According to r2SCAN + T-matrix and Boltzmann transport, a Fe substitutional on Zn in ZnInGaO4 [R3m, no. 160] (ordered structure, charge state +2, 4 unpaired electrons, free-carrier scattering neglected, defect concentration 1 × 10²⁰ cm⁻³) (remark: this method missed its lab check on dopants that give free carriers; the defect's scattering is probably a little low; leaves out scattering by the defect's spin or reorientation; the real, disordered material conducts heat much less well) has a lattice thermal conductivity at 300 K (perpendicular to c) of 22.6 W/(m K) and a lattice thermal conductivity at 300 K (along c) of 17.5 W/(m K).
At the PBEsol (partly with r2SCAN force constants) + T-matrix and Boltzmann transport level, an As substitutional on Si in 4H-SiC (4H polytype, quasicubic silicon site, +1 charge state, defect density 1 × 10²⁰ cm⁻³, without phonon-electron scattering, orientational average) (remark: the same calculation in r2SCAN missed its lab check on dopants that give free carriers; the defect's scattering is probably a little low) shows a lattice thermal conductivity at 300 K (free paths limited by boundaries to 20 nm) of 25.9 W/(m K), a lattice thermal conductivity at 300 K (free paths limited by boundaries to 100 nm) of 57.8 W/(m K) and a lattice thermal conductivity at 300 K (free paths limited by boundaries to 1000 nm) of 111 W/(m K).
At the HSE06 (partly with r2SCAN force constants) + T-matrix and Boltzmann transport level, P on Ga's site in β-Ga2O3 [C2/m] (tetrahedral Ga site, charge +2, no free-carrier scattering, 1e20 defects/cm³, averaged over directions) (remark: the same calculation in r2SCAN missed its lab check on dopants that give free carriers; the defect's scattering is probably a little low) shows a lattice thermal conductivity at 300 K (with only the defect's force-constant change) of 13.6 W/(m K).
According to HSE06 (partly with r2SCAN force constants) + T-matrix and Boltzmann transport, a Sc substitutional on Ga in wurtzite GaN (defect charge q = 0, n_def = 1 × 10^20 cm^-3, orientation-averaged) (remark: the same calculation in r2SCAN missed its lab check; from a small supercell, whose images affect the defect strongly) has a lattice thermal conductivity at 300 K (free paths limited by boundaries to 20 nm) of 19.7 W/(m K), a lattice thermal conductivity at 300 K (free paths limited by boundaries to 100 nm) of 50.9 W/(m K) and a lattice thermal conductivity at 300 K (free paths limited by boundaries to 1000 nm) of 106 W/(m K).
At the r2SCAN + T-matrix and Boltzmann transport level, substitutional Ca in diamond (C) (defect charge -1, spin moment 1 μ_B, 1×10²⁰ defects per cm³, phonon-electron scattering not included) (remark: this method missed its lab check on dopants that give free carriers; leaves out scattering by the defect's spin or reorientation) shows a lattice thermal conductivity at 300 K (with only the defect's mass change) of 808 W/(m K) and a lattice thermal conductivity at 300 K (with only the defect's force-constant change) of 521 W/(m K).
At the r2SCAN + T-matrix and Boltzmann transport level, interstitial Ni in zincblende BP [F-43m, no. 216] (charge state q = 0) (remark: this method missed its lab check) shows a lattice thermal conductivity at 300 K (1e17 defects/cm³) of 470 W/(m K), a lattice thermal conductivity at 300 K (1e18 defects/cm³) of 454 W/(m K), a lattice thermal conductivity at 300 K (1e19 defects/cm³) of 393 W/(m K), a lattice thermal conductivity at 300 K (1e20 defects/cm³) of 219 W/(m K) and a lattice thermal conductivity at 300 K (1e21 defects/cm³) of 63.9 W/(m K).
According to PBEsol (partly with r2SCAN force constants) + T-matrix and Boltzmann transport, a Fe substitutional on In in c-In2O3 (S6-symmetric In site, charge +2, 3 unpaired electrons, no free-carrier scattering, 1e20 defects/cm³) (remark: the same calculation in r2SCAN missed its lab check on dopants that give free carriers; leaves out scattering by the defect's spin or reorientation; the change in the bonds probably reaches beyond the atoms calculated) has a lattice thermal conductivity at 300 K (with only the defect's mass change) of 12.5 W/(m K).
At the r2SCAN + T-matrix and Boltzmann transport level, a Ga substitutional on In in wurtzite InN (defect charge q = 0, n_def = 1 × 10^20 cm^-3, orientation-averaged) (remark: this method missed its lab check) shows a lattice thermal conductivity at 300 K (with only the defect's mass change) of 87.8 W/(m K) and a lattice thermal conductivity at 300 K (with only the defect's force-constant change) of 96.1 W/(m K).
According to PBEsol (partly with r2SCAN force constants) + T-matrix and Boltzmann transport, Na on In's site in zinc-blende InP [F-43m] (charge -2, no free-carrier scattering, 1e20 defects/cm³) (remark: the same calculation in r2SCAN missed its lab check on dopants that give free carriers; the defect's scattering is probably a little low) has a lattice thermal conductivity at 300 K (with only the defect's force-constant change) of 16.8 W/(m K).
At the PBEsol (partly with r2SCAN force constants) + T-matrix and Boltzmann transport level, a Si substitutional on N in 2H-AlN (charge state -1, free-carrier scattering neglected, defect concentration 1 × 10²⁰ cm⁻³, directionally averaged) (remark: the same calculation in r2SCAN missed its lab check on dopants that give free carriers; the change in the bonds probably reaches beyond the atoms calculated) shows a lattice thermal conductivity at 300 K (with only the defect's mass change) of 278 W/(m K).
At the r2SCAN + T-matrix and Boltzmann transport level, a F substitutional on N in BN [F-43m, no. 216] (charge state +1, 1 unpaired electron, free-carrier scattering neglected) (remark: this method missed its lab check on dopants that give free carriers; the defect's scattering is probably a little low; leaves out scattering by the defect's spin or reorientation; rough, as an atom is too loosely held to be harmonic) shows a lattice thermal conductivity at 300 K (1e17 defects/cm³) of 794 W/(m K), a lattice thermal conductivity at 300 K (1e18 defects/cm³) of 772 W/(m K), a lattice thermal conductivity at 300 K (1e19 defects/cm³) of 657 W/(m K), a lattice thermal conductivity at 300 K (1e20 defects/cm³) of 319 W/(m K) and a lattice thermal conductivity at 300 K (1e21 defects/cm³) of 69.3 W/(m K).
According to HSE06 (partly with r2SCAN force constants) + T-matrix and Boltzmann transport, Be on Zn's site in wurtzite ZnO [P63mc] (neutral, 1e20 defects/cm³, averaged over directions) (remark: the same calculation in r2SCAN missed its lab check) has a lattice thermal conductivity at 300 K (free paths limited by boundaries to 20 nm) of 9.67 W/(m K), a lattice thermal conductivity at 300 K (free paths limited by boundaries to 100 nm) of 18.6 W/(m K) and a lattice thermal conductivity at 300 K (free paths limited by boundaries to 1000 nm) of 31.7 W/(m K).
At the PBEsol (partly with r2SCAN force constants) + T-matrix and Boltzmann transport level, a Mg substitutional on Ge in zincblende Ge0.5Si0.5 (ordered host lattice, charge-neutral defect with 2 unpaired electron spins, N_defect = 1 x 10^20 cm^-3) (remark: the same calculation in r2SCAN missed its lab check; leaves out scattering by the defect's spin or reorientation; the change in the bonds probably reaches beyond the atoms calculated; rough, as its electronic state depends on the k-points; the real, disordered material conducts heat much less well) shows a lattice thermal conductivity at 300 K (free paths limited by boundaries to 20 nm) of 6.80 W/(m K), a lattice thermal conductivity at 300 K (free paths limited by boundaries to 100 nm) of 13.0 W/(m K) and a lattice thermal conductivity at 300 K (free paths limited by boundaries to 1000 nm) of 21.9 W/(m K).
According to PBEsol (partly with r2SCAN force constants) + T-matrix and Boltzmann transport, a B substitutional on Ga in cubic GaP (neutral charge state, defect density 1×10²⁰ cm⁻³) (remark: the same calculation in r2SCAN missed its lab check) has a lattice thermal conductivity at 300 K (free paths limited by boundaries to 20 nm) of 6.40 W/(m K), a lattice thermal conductivity at 300 K (free paths limited by boundaries to 100 nm) of 14.3 W/(m K) and a lattice thermal conductivity at 300 K (free paths limited by boundaries to 1000 nm) of 31.7 W/(m K).
According to r2SCAN + T-matrix and Boltzmann transport, a Na substitutional on Si in beta-Si3N4 [P63/m, no. 176] (direction-averaged, defect charge -3, carrier-phonon scattering not included) (remark: this method missed its lab check on dopants that give free carriers; the defect's scattering is probably a little low; rough, as it's largely extrapolated to long waves; this method makes the pure crystal's conductivity far too high) has a lattice thermal conductivity at 300 K (1e21 defects/cm³) of 22.9 W/(m K).
According to PBEsol (partly with r2SCAN force constants) + T-matrix and Boltzmann transport, interstitial As in MgO [Fm-3m, no. 225] (1E20 defects/cc, defect charge +3, free-carrier scattering off) (remark: the same calculation in r2SCAN missed its lab check on dopants that give free carriers; the defect's scattering is probably a little low) has a lattice thermal conductivity at 300 K (free paths limited by boundaries to 20 nm) of 12.6 W/(m K), a lattice thermal conductivity at 300 K (free paths limited by boundaries to 100 nm) of 17.3 W/(m K) and a lattice thermal conductivity at 300 K (free paths limited by boundaries to 1000 nm) of 22.0 W/(m K).
At the r2SCAN + T-matrix and Boltzmann transport level, Pt on Al's site in α-Al2O3 [R-3c] (charge +1, no free-carrier scattering, 1e20 defects/cm³, averaged over directions) (remark: this method missed its lab check on dopants that give free carriers) shows a lattice thermal conductivity at 300 K (with only the defect's mass change) of 27.7 W/(m K).
According to HSE06 (partly with r2SCAN force constants) + T-matrix and Boltzmann transport, a B substitutional on Ga in ZB GaAs (charge state q = 0) (remark: the same calculation in r2SCAN missed its lab check) has a lattice thermal conductivity at 300 K (1e17 defects/cm³) of 46.2 W/(m K), a lattice thermal conductivity at 300 K (1e18 defects/cm³) of 45.9 W/(m K), a lattice thermal conductivity at 300 K (1e19 defects/cm³) of 43.8 W/(m K), a lattice thermal conductivity at 300 K (1e20 defects/cm³) of 33.0 W/(m K) and a lattice thermal conductivity at 300 K (1e21 defects/cm³) of 15.9 W/(m K).
According to r2SCAN + T-matrix and Boltzmann transport, a P substitutional on O in wurtzite BeO [P63mc, no. 186] (neutral defect, S = 1/2, concentration 1 × 10²⁰ cm⁻³, directionally averaged) (remark: this method missed its lab check; leaves out scattering by the defect's spin or reorientation; the change in the bonds probably reaches beyond the atoms calculated) has a lattice thermal conductivity at 300 K (free paths limited by boundaries to 20 nm) of 38.5 W/(m K), a lattice thermal conductivity at 300 K (free paths limited by boundaries to 100 nm) of 73.1 W/(m K) and a lattice thermal conductivity at 300 K (free paths limited by boundaries to 1000 nm) of 105 W/(m K).
According to r2SCAN + T-matrix and Boltzmann transport, a B substitutional on As in cubic AlAs (1E20 defects/cc, defect charge -2, free-carrier scattering off) (remark: this method missed its lab check on dopants that give free carriers; the defect's scattering is probably a little low) has a lattice thermal conductivity at 300 K (free paths limited by boundaries to 20 nm) of 7.29 W/(m K), a lattice thermal conductivity at 300 K (free paths limited by boundaries to 100 nm) of 16.5 W/(m K) and a lattice thermal conductivity at 300 K (free paths limited by boundaries to 1000 nm) of 33.8 W/(m K).
At the PBEsol (partly with r2SCAN force constants) + T-matrix and Boltzmann transport level, a Si substitutional on P in zincblende AlP [F-43m, no. 216] (1E20 defects/cc, defect charge -1, free-carrier scattering off) (remark: the same calculation in r2SCAN missed its lab check on dopants that give free carriers; the change in the bonds probably reaches beyond the atoms calculated) shows a lattice thermal conductivity at 300 K (with only the defect's mass change) of 82.4 W/(m K).
According to r2SCAN + T-matrix and Boltzmann transport, substitutional Te in diamond cubic Si [Fd-3m, no. 227] (charge state +2, free-carrier scattering neglected) (remark: this method missed its lab check on dopants that give free carriers; rough, as it's largely extrapolated to long waves) has a lattice thermal conductivity at 300 K (1e21 defects/cm³) of 22.7 W/(m K).